At the r2SCAN level, MgInSi (P-3m1) shows a volume per atom of 24 Å³/atom. According to r2SCAN, Mn2CoSi3 (No. 193) has a heat of formation of -0.2 eV atom⁻¹. At the r2SCAN level, a (11-2)-oriented iron palladium surface (No. 11) shows a work function φ of 4.6 eV. According to r²SCAN+rVV10, AlC (R-3m) has a heat of formation of 0.0 eV atom⁻¹.